First-principles data

Task: estimate the r2SCAN meta-GGA result for monoclinic Sc₈RePt₂ (space group C2/m, #12).
Answer: formation energy -0.61 eV per atom